We ran r²SCAN+rVV10 on an isolated Os adatom on single-layer WSe2 (remark: this method missed its lab check on metal adatoms; one such structure, met by chance) and found that its ΔE_ads relative to the free atom, after incorporation into or rearrangement of the surface is -2.717 eV.
We ran ωB97M-V//r²SCAN+rVV10 on the ligand transfer F* + AlCl3 → Cl* + AlFCl2, which hands Cl to a top Si atom (originally bonded to 3 O and 1 F) on a-SiO2 with an areal fluorine density of 4.1×10¹⁴ cm⁻² (A = 1.45 nm² per surface cell) (remark: r2SCAN+rVV10 missed its lab check on barriers; a higher saddle may lie on the way; one patch of a glass that a learned potential made; the surface is metastable, as it has a lower form) and found that its energy barrier from the adsorbed state is 1.10 eV, its E_TS − E_separated reactants is 0.20 eV, its reverse reaction barrier with the products still adsorbed is 0.85 eV and its highest overall barrier between any state and a later state, with the desorption step counted is 1.22 eV.